Simulation summary

With DFT-PBE, we obtain for the point defect V_Cu× in CuIn₂O₄ (Fd3̄m) (28-atom supercell, referenced to the pure elements) an E_form of 2.8 eV.

Calculations on the point defect Oᵢ× in Sn₂GeSiO₈ (Cmm2) (48-atom supercell, referenced to the pure elements) with rev-vdW-DF2 (remark: doubtful: it includes the strain energy of another functional's geometry) yield an E_form of 2.5 eV.

Calculations on a neutral Ge-on-Te antisite in Ge3SSeTe (Cm) (24-atom cell, from the pure elements) with MACE-MPA-0 (machine-learned potential) yield an E_form of 1.1 eV.

With DFT-PBE, we obtain for the point defect V_Ba× (10-fold site) in Ba₃TiMoO₈ (R3m) (26-atom supercell, referenced to the pure elements) (remark: doubtful: it includes the strain energy of another functional's geometry) an E_form of 9.0 eV.

Calculations on a neutral Si interstitial in Zn2GeSiN4 (Pc) (32-atom cell, from the pure elements) with DFT-PBEsol yield an E_form of 6.0 eV.

With DFT (LDA), we obtain for a neutral Zr vacancy in ZrMo2 (I41/amd) (under -0.8% of biaxial strain in the (001) plane, 24-atom cell, Zr-rich) (remark: doubtful: it includes the strain energy of another functional's geometry) an E_form of 5.8 eV.

With DFT-PBE, we obtain for the point defect V_H× in SrHBr (P4/nmm) (24-atom supercell, referenced to the pure elements) (remark: doubtful: it includes the strain energy of another functional's geometry) an E_form of 1.3 eV.

Calculations on the point defect Ge_Sb× in GeSb₂Te₄ (R3̄m) (28-atom supercell, referenced to the pure elements) with rSCAN (remark: doubtful: it includes the strain energy of another functional's geometry) yield an E_form of 0.0 eV.

Calculations on the point defect Sᵢ× in WMoS₄ (P6̄m2) (24-atom supercell, referenced to the pure elements) with PET-OMat-S (machine-learned potential) (remark: doubtful: it includes the strain energy of another functional's geometry) yield an E_form of 3.1 eV.

Calculations on the point defect Ga_Al× (site 1 of 2) in GaAl₄Sb₅ (Imm2) (30-atom supercell, referenced to the pure elements) with DFT-PBEsol yield an E_form of 0.0 eV.

Calculations on the point defect V_Hf× (site 2 of 2) in GeHf₃O₈ (P4̄m2) (24-atom supercell, referenced to the pure elements) with DFT-PBEsol (remark: doubtful) yield an E_form of 16.4 eV.

With DFT-r2SCAN, we obtain for a neutral B interstitial in RuB2 (Pmmn) (24-atom cell, Ru-rich) an E_form of 3.6 eV.

Calculations on the point defect V_Te× (site 1 of 4) in SnGe₄STe₄ (Cm) (30-atom supercell, referenced to the pure elements) with DFT-PBE yield an E_form of 1.9 eV.

With PET-OMat-S (machine-learned potential), we obtain for the point defect Hg_I× in Hg₂AsI (R3m) (28-atom supercell, referenced to the pure elements) an E_form of 1.5 eV.

Calculations on the point defect Se_Ag× in tetragonal AgInSe₂ (32-atom supercell, referenced to the pure elements) with DFT-PBEsol (remark: doubtful) yield an E_form of 1.5 eV.

Calculations on the point defect V_Se× in PdSeS (P2₁/c) (24-atom supercell, referenced to the pure elements) with SCAN (remark: doubtful: it includes the strain energy of another functional's geometry) yield an E_form of 1.8 eV.

With PET-OMat-S (machine-learned potential), we obtain for the point defect S_Se× in Cd₂SSe (R3̄m) (28-atom supercell, referenced to the pure elements) an E_form of -0.1 eV.

Calculations on the point defect Zrᵢ× in Zr₂InC MAX phase (32-atom supercell, referenced to the pure elements) with PET-MAD-S 1.6 (machine-learned potential) yield an E_form of 3.4 eV.

Calculations on the point defect V_Sb× in Au₂InSn₂Sb (P4̄m2) (24-atom supercell, referenced to the pure elements) with DFT-PBEsol yield an E_form of 0.3 eV.

With DFT-PBE, we obtain for a neutral Zr vacancy in ZrSnTe4 (P3m1) (24-atom cell, from the pure elements) (remark: doubtful: it includes the strain energy of another functional's geometry) an E_form of 3.9 eV.

Calculations on the point defect V_Zr× in ZrN (P6₃/mmc) (36-atom simulation cell, N-rich chemical potentials) with DFT-PBEsol yield an E_form of 0.8 eV.

With DFT-PBEsol, we obtain for the point defect V_Ge× in Ti₂SiGe (Pmmm) (32-atom supercell, referenced to the pure elements) (remark: doubtful: it includes the strain energy of another functional's geometry) an E_form of 2.3 eV.

Calculations on the point defect V_Ru× in MoRu (P6̄m2) (36-atom simulation cell, Mo-rich chemical potentials) with DFT-r2SCAN (remark: doubtful: it includes the strain energy of another functional's geometry) yield an E_form of 3.0 eV.

With PET-OMat-S (machine-learned potential), we obtain for the point defect V_P× (next to 3 Ga and 1 In) in InGaP₂ (P3m1) (36-atom supercell, referenced to the pure elements) an E_form of 2.8 eV.

Calculations on the point defect V_Zr× (site 1 of 2) in HfZr₂TiN₄ (Pmm2) (32-atom supercell, referenced to the pure elements) with DFT-r2SCAN yield an E_form of 4.7 eV.

With DFT-PBEsol, we obtain for the point defect Nᵢ× in L12 Fe₃Ge (32-atom simulation cell, Fe-rich chemical potentials) an E_form of -0.3 eV.

Calculations on the point defect Se_S× (site 1 of 3) in Cd₄S₃Se (P3m1) (32-atom supercell, referenced to the pure elements) with DFT-r2SCAN yield an E_form of 0.2 eV.

With DFT (LDA), we obtain for the point defect V_Ni× (site 1 of 2) in Ti₂CoNi₃Si₆ (Amm2) (24-atom supercell, referenced to the pure elements) (remark: doubtful: it includes the strain energy of another functional's geometry) an E_form of 2.3 eV.

With DFT (LDA), we obtain for the point defect V_Ba× in Ba₂CaWO₆ (I4/m) (30-atom supercell, referenced to the pure elements) an E_form of 9.5 eV.

Calculations on the point defect V_Si× (next to 3 Ge and 1 Si) in GeSi₃ (P3m1) (36-atom simulation cell, Ge-rich chemical potentials) with DFT-PBE yield an E_form of 2.4 eV.

Calculations on the point defect V_O× (next to 1 Al) in ScBi₂AlO₆ (R3) (30-atom supercell, referenced to the pure elements) with MACE-MPA-0 (machine-learned potential) yield an E_form of 4.6 eV.

With PET-OMat-S (machine-learned potential), we obtain for a neutral Te vacancy (site 4 of 5) in Mg2HgZn2Te5 (Cm) (30-atom cell, from the pure elements) an E_form of 2.8 eV.